* tetragonal magnesium germanium diphosphide (I-42d): an optimally tuned hybrid (PBE-based) optimally tuned αSR 23.0 %, position variance ⟨r²⟩ − ⟨r⟩² of the tuning Wannier function 2.94 Å²
* 2H-copper scandium oxide: an optimally tuned hybrid (PBE-based) optimally tuned αSR 29.1 %, position variance ⟨r²⟩ − ⟨r⟩² of the tuning Wannier function 0.76 Å²
* rhombohedral Al2 O7 Sb2 Sr1 (R32): an optimally tuned hybrid (PBE-based) optimally tuned αSR 31.6 %, position variance ⟨r²⟩ − ⟨r⟩² of the tuning Wannier function 1.07 Å²
* orthorhombic aluminum orthotantalate (Pbcn): an optimally tuned hybrid (PBE-based) optimally tuned αSR 27.1 %, position variance ⟨r²⟩ − ⟨r⟩² of the tuning Wannier function 1.00 Å²